Calculated properties

Formula & Symmetry & Theory & D$_{calc}$ [g/cm³] & Mean nearest-neighbor separation [Å] & Lattice constant a [Å] & Unit-cell parameter c [Å] & Average distance from the La site to its 14 nearest neighbors [Å] \\
\hline
LaGaSn & P6/mmm & GGA-PBEsol & 7.000 & 2.902 & 4.635 & 8.347 & 3.505 \\